Zn₂La₃Sr (P4/mmm), substitutional Mg impurity at the Zn site, site fraction 1/8 | r2SCAN | substitution energy E_sub 0.5 eV
Y₈CN₃ (R3̄m), substitutional Ta impurity at the Y site (next to 3 N), site fraction 1/32 | r2SCAN+SOC | substitution energy E_sub 1.7 eV
SnGaPt₄ (P4/mmm), substitutional Cd impurity at the Ga site, site fraction 1/4 | rev-vdW-DF2 (remark: doubtful: it includes the strain energy of another functional's geometry) | substitution energy E_sub 2.0 eV
ordered CdSe₀.₇₅Te₀.₂₅ (Pm), substitutional Cl impurity at the Se site (site 3 of 3), site fraction 1/12 | LDA (remark: doubtful: it includes the strain energy of another functional's geometry) | substitution energy E_sub 0.1 eV
Ga₂Ag₂SSe₃ (C2), substitutional Al impurity at the Ga site, site fraction 1/8 | PET-OMat-S+D3(BJ) (machine-learned potential) | substitution energy E_sub -0.7 eV
β-cobalt aluminide, substitutional Li impurity at the Co site, site fraction 1/16 | r2SCAN | substitution energy E_sub 1.1 eV
kesterite CZTS, substitutional Ca impurity at the Zn site, site fraction 1/4 | vdW-DF2 (remark: doubtful: it includes the strain energy of another functional's geometry) | substitution energy E_sub -2.5 eV
Hg2GeTe4 (I-4), Ag substituting for Hg (site 2 of 2), 1 in 10 | r2SCAN | substitution energy E_sub 0.6 eV
aluminum tetraoxycarbide (Cmc2₁), substitutional Cl impurity at the C site, site fraction 1/4 | PBEsol | substitution energy E_sub 2.7 eV
Al₂Pd (Fm3̄m), substitutional Pb impurity at the Al site, site fraction 1/32 | PET-OMat-S (machine-learned potential) | substitution energy E_sub 1.3 eV
SnSi₅C₆ (R3), substitutional P impurity at the C site (site 2 of 4), site fraction 1/24 | r2SCAN | substitution energy E_sub 2.6 eV
Hg₂CdMgSe₄ (I4̄2m), substitutional Zn impurity at the Cd site, site fraction 1/4 | r2SCAN | substitution energy E_sub -0.1 eV
stannite copper zinc germanium sulfide, substitutional Pt impurity at the Zn site, site fraction 1/4 | r2SCAN | substitution energy E_sub 2.4 eV
keatite (silica), substitutional Zn impurity at the Si site (site 1 of 2), site fraction 1/12 | SCAN (remark: doubtful: it includes the strain energy of another functional's geometry) | substitution energy E_sub 9.5 eV
Sc₆Ge₂PS₃ (P1̄), substitutional O impurity at the S site (site 1 of 2), site fraction 1/9 | MACE-MPA-0 (machine-learned potential) | substitution energy E_sub -0.9 eV
hexagonal GaInO₃, substitutional vanadium impurity at the Ga site, site fraction 1/6 | MS1 (remark: doubtful: it includes the strain energy of another functional's geometry) | substitution energy E_sub -1.1 eV